Calculated properties

Within ωB97M-V//ωB97X-D3(BJ), the reaction Zr(O)H2⁺(g, rearranged) → ZrH2⁺(g) + O(g) (remark: not checked against measurements) is found to have a ΔE of dissociation at 0 K of 7.37 eV.

gas-phase decomposition of the Zr(GeH3)Cl3⁻ anion to GeH3⁻ and neutral ZrCl3 was studied in ωB97M-V//ωB97X-D3(BJ) (remark: not checked against measurements), where its ΔE of dissociation at 0 K equals 2.56 eV.

the gas-phase dissociation AsH2(SMe)⁺ → AsH2 + SMe⁺ was studied in ωB97M-V//ωB97X-D3(BJ) (remark: not checked against measurements), where its ΔE of dissociation at 0 K equals 3.01 eV.

the gas-phase dissociation GaH(NMe2)2⁺ → Ga(NMe2)2 + H⁺ was studied in ωB97M-V//ωB97X-D3(BJ) (remark: not checked against measurements), where its ΔE of dissociation at 0 K equals 9.48 eV.

Within ωB97M-V//ωB97X-D3(BJ), the gas-phase dissociation Ti(OMe)4(OH2)⁻ (in loosely held pieces) → Ti(OMe)4⁻ + H2O (remark: not checked against measurements) is found to have a ΔE of dissociation at 0 K of 0.52 eV.

the gas-phase dissociation CHBr3⁺ (rearranged) → CHBr2⁺ + Br was studied in ωB97M-V//ωB97X-D3(BJ) (remark: not checked against measurements), where its ΔE of dissociation at 0 K equals 0.43 eV.

Within ωB97M-V//ωB97X-D3(BJ), the gas-phase dissociation Zr(OMe)3(SMe)⁻ → Zr(OMe)2(SMe)⁻ + OCH3 (remark: not checked against measurements; the ion is at best metastable; a dipole-bound anion wouldn't show in this basis) is found to have a ΔE of dissociation at 0 K of 4.39 eV.

Within ωB97M-V//ωB97X-D3(BJ), the gas-phase dissociation SiMe(SH)⁺ → Si(SH) + CH3⁺ (remark: not checked against measurements) is found to have a ΔE of dissociation at 0 K of 4.65 eV.

Within ωB97M-V//ωB97X-D3(BJ), gas-phase fragmentation of the SeOF4⁻ anion to SeF4⁻ and atomic oxygen (remark: not checked against measurements; unsure, as CCSD(T) disagrees) is found to have a ΔE of dissociation at 0 K of 3.26 eV.

the gas-phase dissociation InMe3(PH3)⁺ → InMe3⁺ + PH3 was studied in ωB97M-V//ωB97X-D3(BJ) (remark: not checked against measurements), where its ΔE of dissociation at 0 K equals 0.72 eV.

the gas-phase dissociation MoO2Cl2(py)⁺ (rearranged) → MoO2Cl2⁺ + pyridine (py: pyridine) was studied in ωB97M-V//ωB97X-D3(BJ) (remark: not checked against measurements), where its ΔE of dissociation at 0 K equals 3.28 eV.

Within ωB97M-V//ωB97X-D3(BJ), the gas-phase dissociation SiEt(NMe2)3⁺ → Si(NMe2)3⁺ + C2H5 (remark: not checked against measurements) is found to have a ΔE of dissociation at 0 K of 1.37 eV.

Within ωB97M-V//ωB97X-D3(BJ), the gas-phase dissociation Ir(Me-amd)(CO)⁺ → Ir(Me-amd)⁺ + CO (Me-amd: N,N'-dimethylacetamidinato) (remark: not checked against measurements; far from the other functionals) is found to have a ΔE of dissociation at 0 K of 2.30 eV.

the gas-phase dissociation tBuCHO⁺ → tBu⁺ + HCO (parent molecule: 2,2-dimethylpropanal) was studied in ωB97M-V//ωB97X-D3(BJ) (remark: not checked against measurements), where its ΔE of dissociation at 0 K equals 0.66 eV.

Within ωB97M-V//ωB97X-D3(BJ), NH2⁺ formation by elimination of neutral BF2 from gas-phase BF2(NH2)⁺ (remark: not checked against measurements) is found to have a ΔE of dissociation at 0 K of 6.06 eV.

the gas-phase dissociation GaMe2(SiH3)⁺ → GaMe2⁺ + SiH3 was studied in ωB97M-V//ωB97X-D3(BJ) (remark: not checked against measurements), where its ΔE of dissociation at 0 K equals 0.62 eV.